monoclinic Sc2AlN3 (space group C2/m) | DFT-PBEsol | mean separation ⟨d⟩ between aluminum and its 6 closest neighbors 2.156 Å
orthorhombic AlNbO4 (aluminum niobate) (space group Pbcn) | DFT-PBEsol | formation energy -2.88 eV/atom